DFT results

formula	system	method	remark	result
solid Zn2(C10H24N3O)2(Me)2 (C10H24N3O has SMILES CN(C)CC([O-])(CN(C)C)CN(C)C)	molecular crystal, space group P21/c, 2 formula units per primitive cell	PBE0-D4//rev-vdW-DF2	the same calculation in rev-vdW-DF2 missed its lab check on differences between like compounds; melting and decomposition are ignored; this method overstates metal-organics' vapor pressures, on average over tenfold	log10(p_vap/Pa) at 25 °C -2.9; log10(p_vap/Pa) at 125 °C 2.8; log10(p_vap/Pa) at 175 °C 4.7; log10(p_vap/Pa) at 225 °C 6.1; sublimation temperature at 1 Torr vapor pressure 383 K
solid Si8H8O12 (SMILES O1[SiH]2O[SiH]3O[SiH]4O[SiH]1O[SiH]1O[SiH](O2)O[SiH](O3)O[SiH](O4)O1)	molecular crystal, space group R-3, 1 formula unit per primitive cell	PBE0-D4//rev-vdW-DF2	the same calculation in rev-vdW-DF2 missed its lab check on differences between like compounds; melting and decomposition are ignored	log10(p_vap/Pa) at 25 °C -9.2; log10(p_vap/Pa) at 125 °C -3.0; log10(p_vap/Pa) at 175 °C -1.0; log10(p_vap/Pa) at 225 °C 0.6; sublimation temperature at 1 Torr vapor pressure 557 K
solid Ga(C7H9N)Cl2H (C7H9N has SMILES Cc1cncc(C)c1)	molecular crystal, space group P21/c, 4 formula units per primitive cell	PBE0-D4//rev-vdW-DF2	the same calculation in rev-vdW-DF2 missed its lab check on differences between like compounds; melting and decomposition are ignored; this method overstates metal-organics' vapor pressures, on average over tenfold	log10(p_vap/Pa) at 25 °C -3.6; log10(p_vap/Pa) at 100 °C 0.4; log10(p_vap/Pa) at 150 °C 2.3; log10(p_vap/Pa) at 200 °C 3.8; sublimation temperature at 1 Torr vapor pressure 418 K
solid Sn(C10H22Se2)Cl4 (C10H22Se2 has SMILES CCCC[Se]CC[Se]CCCC)	molecular crystal, space group C2/c, 2 formula units per primitive cell	r2SCAN-D4//rev-vdW-DF2	the same calculation in rev-vdW-DF2 missed its lab check on differences between like compounds; melting and decomposition are ignored; this method overstates metal-organics' vapor pressures, on average over tenfold	log10(p_vap/Pa) at 25 °C -10.1; log10(p_vap/Pa) at 250 °C 2.2; log10(p_vap/Pa) at 300 °C 3.5; log10(p_vap/Pa) at 350 °C 4.7; sublimation temperature at 1 Torr vapor pressure 522 K
Hf(NO3)4(s)	molecular crystal, space group P21/c, 4 formula units per primitive cell, hypothetical packing copied from the Ti analogue	r2SCAN-D4//rev-vdW-DF2	the same calculation in rev-vdW-DF2 missed its lab check on differences between like compounds; melting and decomposition are ignored	log10(p_vap/Pa) at -25 °C 0.0; log10(p_vap/Pa) at 25 °C 2.7; log10(p_vap/Pa) at 75 °C 4.6; sublimation temperature at 1 Torr vapor pressure 286 K
solid In(C5H10NOS)(Et)2 (C5H10NOS has SMILES CCN(CC)C(=O)[S-])	molecules joined by long bonds, space group P21/c, 4 formula units per primitive cell	PBE0-D4//rev-vdW-DF2	the same calculation in rev-vdW-DF2 missed its lab check on differences between like compounds; melting and decomposition are ignored; this method overstates metal-organics' vapor pressures, on average over tenfold	log10(p_vap/Pa) at 25 °C -0.6; log10(p_vap/Pa) at 50 °C 0.9; log10(p_vap/Pa) at 100 °C 3.4; log10(p_vap/Pa) at 150 °C 5.2; sublimation temperature at 1 Torr vapor pressure 346 K
solid HgCl2	molecular crystal, space group Pnma, 4 formula units per primitive cell	r2SCAN+rVV10//rev-vdW-DF2	the same calculation in rev-vdW-DF2 missed its lab check on differences between like compounds; melting and decomposition are ignored	log10(p_vap/Pa) at 25 °C -2.8; log10(p_vap/Pa) at 50 °C -1.6; log10(p_vap/Pa) at 100 °C 0.3; log10(p_vap/Pa) at 150 °C 1.8; sublimation temperature at 1 Torr vapor pressure 437 K
solid Hf(C7H7)(C5H5) (C7H7 has SMILES C1=CC=C[CH-]C=C1)	molecular crystal, space group Pnma, 4 formula units per primitive cell, hypothetical packing copied from the Zr analogue	rev-vdW-DF2	this method missed its lab check on differences between like compounds; melting and decomposition are ignored; this method overstates metal-organics' vapor pressures, on average over tenfold; a very soft mode may overstate the entropy and pressure; this functional's sublimation energies depend on the pseudopotentials	log10(p_vap/Pa) at 25 °C -2.9; log10(p_vap/Pa) at 100 °C 0.6; log10(p_vap/Pa) at 150 °C 2.3; log10(p_vap/Pa) at 200 °C 3.6; sublimation temperature at 1 Torr vapor pressure 417 K